Calculated properties

## ordinary near-interfacial Si-Si bond in atomistic model 3 of SiO₂ on a Si(001) substrate, 1.6 Å into the Si from interface 1, total charge 0, reaction: Si-Si + HF → Si-F + H-Si
r²SCAN+rVV10 results
remark: one path at one site in one model; an end point may not be fully relaxed; not checked against measurements
initial-state energy relative to the isolated neutral site and gas-phase HF: -0.35 eV
energy of the transition state with respect to the neutral site plus free HF: 1.43 eV
EFS relative to neutral site + HF(g): -0.59 eV

## amorphous InGaZnO4 of low density (4.75 g/cm³), O atom (bonded to 1 In and 2 Ga; 2.99 Å from the defect) at an O vacancy (charge 0; the missing O was bonded to 1 In and 2 Ga; nearest metals In at 1.6 Å, Ga at 1.6 Å, Ga at 2.5 Å, Ga at 3.3 Å and Ga at 3.6 Å)
LAK on r²SCAN geometries results
remark: such values missed their lab check; a learned potential made the glass; includes a lasting rearrangement of the glass; the sign means little, as η is near 1
¹⁷O C_Q: 4.83 MHz